At the r2SCAN+rVV10 level, tetragonal WSi$_2$(101) grown on orthorhombic LaYO$_3$(001) shows a shortest film–substrate distance of 1.70 angstrom and an interface dipole potential of 2.90 eV. At the r2SCAN+rVV10 level, cubic PrMg(110) grown on trigonal Si$_3$N$_4$(10$\bar{1}$0) shows a shortest film–substrate distance of 2.05 angstrom and an interface dipole potential of -2.63 eV. At the r2SCAN+rVV10 level, orthorhombic NiSb$_2$(101) grown on rhombohedral RbIO$_3$(11$\bar{2}$0) shows a shortest film–substrate distance of 2.18 angstrom and an interface dipole potential of 0.11 eV. At the r2SCAN+rVV10 level, an YRh2(100) (Fd-3m)/copper zinc germanium sulfide (001) (I-42m) junction shows a shortest film–substrate distance of 2.30 angstrom and an interface dipole potential of -1.61 eV. According to r2SCAN+rVV10, hexagonal Ti$_3$SiC$_2$(0001) grown on cubic Rb$_2$S(111) has a shortest film–substrate distance of 2.58 angstrom. According to r2SCAN+rVV10, hexagonal MoN(10$\bar{1}$0) grown on cubic MgO(100) has a shortest film–substrate distance of 1.98 angstrom and an interface dipole potential of 2.51 eV. At the r2SCAN+rVV10 level, Fm-3m Al(110) on Fd-3m MgAl2O4(110) shows a shortest film–substrate distance of 1.75 angstrom and an interface dipole potential of 0.62 eV. According to r2SCAN+rVV10, tetragonal AlInP$_2$(001) [zincblende (100)] grown on tetragonal ZnGeAs$_2$(100), lattice match 3 has a shortest cross-interface distance d$_{min}$ of 2.33 angstrom. At the r2SCAN+rVV10 level, tetragonal CuAl$_2$(110) grown on monoclinic Nb$_2$O$_5$(100) shows a shortest film–substrate distance of 1.77 angstrom and an interface dipole potential of -0.46 eV. According to r2SCAN+rVV10, P4/mmm TiAlN2(001) [rock salt (100)] on I-42m Cu2CdSnS4(001) has a shortest film–substrate distance of 2.24 angstrom and an interface dipole potential of -2.29 eV. According to r2SCAN+rVV10, Cmcm NbB(001) on I4/mmm Pr2O2Te(101) has a shortest film–substrate distance of 2.02 angstrom and an interface dipole potential of 1.79 eV. At the r2SCAN+rVV10 level, Pm-3m RuAl(110) on Cmc21 Y3GaO6(110) shows a shortest film–substrate distance of 1.89 angstrom and an interface dipole potential of 1.81 eV.